Computed values

| Compound | Symmetry | System | Functional | Remark | Result |
|---|---|---|---|---|---|
| rhodium (Rh) | Fm$\bar{3}$m | freestanding 1.1 nm (111) film, 5 atomic layers | PBEsol + non-self-consistent spin-orbit coupling on rescaled r²SCAN geometries | functionals differ widely on its moments | g(E$_F$), electronic density of states per atom at the Fermi level 1.57 states/(eV atom) |
| amorphous HfO$_2$ with 6.7 OH per 100 Å² of surface | - | reaction O-H* + HfCl4 → O-HfCl3* + HCl at a full inhibitor layer of (dimethylamino)trimethylsilane (bound by SiMe3(NMe2) + H* → SiC3H9* + C2H7N; 2.5 per nm²), 1.19 nm² cell | r²SCAN+rVV10 | not checked against measurements; one patch of a glass that a learned potential made | ΔE$_{TS}$ (vs. separated reactants) -0.29 eV; barrier height measured from the adsorbed state 0.98 eV; inhibitor-induced shift in transition-state energy (inhibited minus uninhibited surface, each at its best site) 1.36 eV; ΔE, separated reactants → adsorbed products -0.53 eV; overall reaction energy, separated reactants to separated products -0.33 eV |
| wurtzite GaN | P63mc | As on N's site next to As on N's site, in its lowest form at each charge | HSE06 | not checked against measurements | relaxation volume ΔV$_{rel}$ of the +2 charge state, Fermi energy at the valence band edge 32.5 Å³; relaxation volume (charge state +2, electron reservoir at the CBM) 44.7 Å³; rate of change of the formation energy with equibiaxial tensile strain in (001), charge +2, Fermi level at the top of the valence band -511 meV/%; strain sensitivity of the defect formation energy under [100] uniaxial tensile stress, signed minimum over orientations (q = +2, Fermi level at VBM) -257 meV/%; maximum strain derivative of the defect formation energy over orientations, uniaxial tension along [100], charge state +2, Fermi level at the VBM -6 meV/% |
| aqueous-phase conversion of [HfCl$_3$(OH)(H$_2$O)$_2$] to [HfCl$_4$(H$_2$O)$_2$] with uptake of Cl⁻ and H⁺ and release of H$_2$O | - | - | ωB97M-V/SMD//B3LYP-D4 with no outer waters and a literature proton hydration energy | not checked against measurements, and ωB97M-V/SMD's mean absolute error on binding constants is 8.1 log units | log10 equilibrium constant (25 °C) 2.3; standard free energy of reaction (ΔG°_r, 25 °C) -13.0 kJ/mol |
| scission of surface-bound SiCl$_2$CH$_3$ into surface-bound CH$_3$ and SiCl$_2$ on the Ni/Si termination of NiSi(111) | - | - | RPBE//rev-vdW-DF2 | not checked against measurements | energy change of the surface reaction, each species adsorbed on its own -0.39 eV |
| HCl on the 2×1 Ge(100) surface, each dimer half SH- and half H-terminated, with the SH ends all on one side of the row | - | coverage 0.78 per nm², intact | r²SCAN+rVV10 | not checked against measurements | adsorption energy (negative if bound) -0.34 eV |
| amorphous multicomponent oxide with In, Ga and Zn cations in a mole ratio of 2:1:1 | - | O atom (of a hydroxyl; neighbours Zn at 2.05 Å (which has 4 O), In at 2.23 Å (6 O), In at 2.25 Å (6 O); H at 0.979 Å; 0.98 Å from the defect) at interstitial H (charge -1; as a hydroxyl; nearest metals In at 2.6 Å, Zn at 2.6 Å, In at 2.6 Å, In at 2.6 Å and Zn at 2.7 Å) | r2SCAN | not checked against measurements; a learned potential made the glass; it may ionize in a larger cell; metals trap two of the electrons, and in HSE06 such forms are almost never as stable as charge +1; without the cell's charged background, about 0.2 eV higher per unit of positive charge; with the core hole its sign may differ | O 1s binding energy shift in the initial-state approximation, relative to the O mean in the pristine film 0.83 eV; initial-state O 1s core-level binding energy shift relative to the same atom in the defect-free structure 0.87 eV |
| the reaction CH3C(C)O* → CH2C(C)O* + H* on Ru(10-15) | - | - | rev-vdW-DF2 | - | length of the breaking C-H bond in the transition state 1.46 Å; imaginary frequency of the transition state (magnitude, rigid slab) 835 1/cm; net charge on the adsorbate at the saddle point (Bader partitioning) -0.98 e; ZPE correction to E$_a$,fwd -0.14 eV |
| an O vacancy near the interface of GeO2 on Ge(001) | - | 0.6 Å into the amorphous GeO2 from interface 1, total charge 0, reaction: Ge-Ge + HF → Ge-F + H-Ge | r2SCAN | one path at one site in one model; the bonds that change differ from those named; may include a change elsewhere in the stack; the products have a lower arrangement; only H's modes are counted, with one too many at the saddle; not checked against measurements | zero-point energy correction to the forward activation energy, with hydrogen -0.040 eV; zero-point energy contribution to the forward reaction barrier for deuterium -0.028 eV; ΔZPE of the reverse barrier with hydrogen 0.023 eV; zero-point correction to the reverse barrier with deuterium 0.017 eV; ΔZPE of reaction for H -0.063 eV; difference in zero-point energy between products and reactants, with deuterium -0.045 eV |
| am-In$_2$O$_3$ | - | O atom (bonded to 4 In; 3.77 Å from the defect) at interstitial H (charge +1; as a hydroxyl; nearest metals In at 2.9 Å, In at 2.9 Å, In at 2.9 Å, In at 3.1 Å and In at 3.1 Å) | LAK on r²SCAN geometries | such values missed their lab check; a learned potential made the glass | ¹⁷O quadrupolar coupling constant C_Q 0.98 MHz |
| amorphous SiO$_2$ bearing 4.1 fluorine atoms per square nanometer | - | reaction F* + SiMe3(NMe2) → NMe2* + SiMe3F (SiMe3(NMe2) = (dimethylamino)trimethylsilane), 1.45 nm² cell, gas at 10 Pa | transition-state theory on r²SCAN+rVV10 | this method missed its lab check on sticking probabilities; one patch of a glass that a learned potential made; the slab has a lower form; with estimated vibrations | log10 of the forward prefactor in s⁻¹ at 250 °C, with the adsorbed state as the initial state 10.4; log10 of the first-order rate constant for reaction of the adsorbed species, in s⁻¹, at 250 °C -0.4 |
| amorphous multicomponent oxide with In, Ga and Zn cations in a mole ratio of 1:3:2 | - | Ga atom (bonded to 4 O; 3.49 Å from the defect) at an O vacancy holding one H (charge -1; as H on metal; the missing O was bonded to 1 In and 2 Ga; nearest metals Ga at 1.5 Å, Ga at 1.7 Å, In at 2.7 Å, Zn at 3.1 Å and In at 3.5 Å) | r2SCAN | not checked against measurements; a learned potential made the glass; metals trap two of the electrons, and in HSE06 such forms are almost never as stable as charge +1; without the cell's charged background, about 0.2 eV higher per unit of positive charge; with the core hole its sign may differ | Ga 1s binding energy shift in the initial-state approximation, relative to the Ga mean in the pristine film -0.10 eV; initial-state Ga 1s core-level binding energy shift relative to the same atom in the defect-free structure -0.24 eV |